Computed values

r2SCAN predicts that rutile rhodium dioxide has a density of 7.18 g/cm^3, an E_compound − E_competing phases of -206 meV/atom, a cohesive energy per atom of 4.66 eV per atom and a N(EF) of 0.44 per eV per atom. Experiment gives it a density of 7.2 g/cm³ (tetragonal, 298 K).
r2SCAN+rVV10 gives AlSrSiN₃ (P2₁, #4) a density of 4.21 g/cm^3, an E_compound − E_competing phases of 1 meV/atom and a cohesive energy per atom of 5.68 eV per atom. When AlSrSiN3 (orthorhombic, Cmc21) is measured, the density is 4.145 g/cm³ (calculated from X-ray cell).
r2SCAN predicts that ZnZr₅Sb₂ (I4/mcm, #140) has a density of 7.43 g/cm^3, an E_compound − E_competing phases of -2 meV/atom, a cohesive energy per atom of 5.05 eV per atom and a N(EF) of 0.60 per eV per atom.
r2SCAN+rVV10 predicts that ZrAg₂K₂Se₄ (C222, #21) has a density of 4.57 g/cm^3, an E_compound − E_competing phases of 27 meV/atom and a cohesive energy per atom of 3.87 eV per atom.
r2SCAN gives Al6Zr24N13 (Amm2) (no spin) a density of 6.23 g/cm^3, a cohesive energy per atom of 6.41 eV per atom and a N(EF) of 0.385 per eV per atom.
r2SCAN predicts that ordered Mg₀.₂₅Zn₀.₇₅Se (I4̄2m, #121) has a density of 4.72 g/cm^3, an E_compound − E_competing phases of 11 meV/atom and a cohesive energy per atom of 3.02 eV per atom.
r2SCAN gives Ni₆Ho₃Si₂ (Im3̄m, #229) a density of 9.19 g/cm^3, an E_compound − E_competing phases of -14 meV/atom and a N(EF) of 0.25 per eV per atom.
r2SCAN+rVV10 predicts that BiGa₂Sb (I4̄2d, #122) has a density of 6.52 g/cm^3, an E_compound − E_competing phases of 6 meV/atom, a cohesive energy per atom of 2.95 eV per atom and a N(EF) of 0.00 per eV per atom.